Mo₂VReS₈ in Cm, Sb substituting for S (site 6 of 8), 1 in 16 by TASK → electronic density of states near the Fermi level (within about 0.4 eV) 0.247 states/eV per atom
(100)-oriented Nb₄CrN₅ surface in I4/m, 13.7 Å film by MACE-MPA-0 (machine-learned potential) → surface formation energy 1.08 J/m²
La₃Sn₄Bi in I4/mcm, neutral antisite Sn on the Bi sublattice, 32-atom cell, from the pure elements by DFT-HSE06 (remark: doubtful: it includes the strain energy of another functional's geometry) → ΔEf 0.40 eV
tetradymite-type Bi₂Se₂Te, Si substituting for Se, 1 in 14 by r2SCAN+D3(BJ) → substitution energy E_sub 2.77 eV
ilmenite-type lithium niobate in R3̄, Fe substituting for Li, 1 in 8 by WC (remark: doubtful: it includes the strain energy of another functional's geometry) → substitution energy E_sub 3.64 eV
FrAgS in Cmcm by DFT-PBEsol → polycrystalline transverse sound velocity 0.944 km s⁻¹, θD from elastic constants 96.03 K
(101̄0)-oriented MnIr₃Al₂ surface in P3̄m1, 14.7 Å film by DFT-r2SCAN → work function 4.75 eV
(010)-oriented TiIn₂ surface in Cmmm, 13.1 Å film by DFT-PBEsol → surface formation energy 1.12 J/m²